PET-OMat-S (machine-learned potential) gives CuIn2AsTe2 in I-4m2 a heat of formation of -0.27 eV per atom.

SevenNet-l3i5 (machine-learned potential) gives ZnPb3S4 in Pm-3m a heat of formation of -0.42 eV per atom.

DFT-PBEsol predicts that Cs2Li3I5 in C2/m has a heat of formation of -1.51 eV per atom.

DFT (r2SCAN) gives TiVSi4 in C2/m a heat of formation of -0.40 eV per atom.

hybrid DFT (HSE06) gives YScRuAg in P4mm (remark: doubtful: it includes the strain energy of another functional's geometry) a heat of formation of -0.54 eV per atom.

HSE06+D3(BJ) predicts that Nb2TeSe5 in Pm (remark: doubtful: it includes the strain energy of another functional's geometry) has a heat of formation of -0.69 eV per atom.

DFT (r2SCAN) predicts that GaAl2AsSb2 in I-4m2 has a heat of formation of -0.34 eV per atom.

DFT (r2SCAN) gives silver tetrabromomercurate (Ag2HgBr4) in I-42m a heat of formation of -0.58 eV per atom.

PET-MAD-S 1.6 (machine-learned potential) gives Na5AuBr3Cl in Cm a heat of formation of -1.57 eV per atom.

hybrid DFT (HSE06) predicts that Sr6Te5Se in C2/m has a heat of formation of -1.99 eV per atom.

hybrid DFT (HSE06) gives CeOs2Si2 in I4/mmm (remark: doubtful: it includes the strain energy of another functional's geometry) a heat of formation of -0.86 eV per atom.

DFT-PBEsol gives Na3Ba3SbBi2 in P-62m a heat of formation of -0.81 eV per atom.

DFT (LDA) predicts that Ni3PtCu12 in Im-3m (remark: doubtful: it includes the strain energy of another functional's geometry) has a heat of formation of 0.01 eV per atom.

hybrid DFT (HSE06) gives TiZn3 in P6_3/mmc (remark: doubtful: it includes the strain energy of another functional's geometry) a heat of formation of -0.16 eV per atom.

In the lab, CaHfO3 (Pnma) shows a formation enthalpy of -425.1 kcal/mol (298 K). DFT-PBEsol predicts that calcium hafnate (CaHfO3) in R-3 has a heat of formation of -3.40 eV per atom.

PET-OMAD-S (machine-learned potential) gives Zr3CuN in Cmcm a heat of formation of -0.94 eV per atom.

optB88-vdW gives BaCa3Zn2N2Sb2 in Pm (remark: doubtful: it includes the strain energy of another functional's geometry) a heat of formation of -0.89 eV per atom.

r²SCAN+SOC gives AgSn4Sb5 in I4/mmm (remark: doubtful: it includes the strain energy of another functional's geometry) a heat of formation of 0.08 eV per atom.

hybrid DFT (HSE06) gives Cs2MgCl4 in I4/mmm a heat of formation of -2.08 eV per atom.

hybrid DFT (HSE06) gives V2Pt3Pd in Cmmm (remark: doubtful: it includes the strain energy of another functional's geometry) a heat of formation of -0.52 eV per atom.

r²SCAN+rVV10 predicts that Rb3CrH6 in Fm-3m (remark: doubtful: it includes the strain energy of another functional's geometry) has a heat of formation of -0.30 eV per atom.

DFT-PBEsol gives PdZn5 in Cmmm a heat of formation of -0.23 eV per atom.

DFT-PBEsol predicts that GaAlAs2 in P-3m1 has a heat of formation of -0.12 eV per atom.

MACE-MPA-0 (machine-learned potential) predicts that Rh8Co in I4/mmm (remark: not the ground state) has a heat of formation of 0.03 eV per atom.

hybrid DFT (HSE06) predicts that SrSO2 in Aea2 (remark: doubtful: it includes the strain energy of another functional's geometry) has a heat of formation of -1.94 eV per atom.

DFT (r2SCAN) gives Cs3TcO4 in I-42m a heat of formation of -1.74 eV per atom.

hybrid DFT (HSE06) predicts that Ge3Si3C2 in Pm (remark: doubtful: it includes the strain energy of another functional's geometry) has a heat of formation of 0.54 eV per atom.

MS-PBEl gives cesium magnesium tribromide (CsMgBr3) in P6_3/mmc a heat of formation of -1.74 eV per atom.

DFT (r2SCAN) predicts that Bi4YIn3O12 in P1 has a heat of formation of -1.82 eV per atom.

In the lab, ZnSiO3 (phase not stated) shows a formation enthalpy of -1232 kJ/mol (298 K). DFT-PBEsol predicts that ZnSiO3 in Ibam has a heat of formation of -2.30 eV per atom.

PBEsol+D3 gives In6Ga2Te5SeS2 in Cm (remark: doubtful: it includes the strain energy of another functional's geometry) a heat of formation of -0.37 eV per atom.

DFT (r2SCAN) predicts that Sr3MgHf2Zr2Sb8 in C2/m has a heat of formation of -0.82 eV per atom.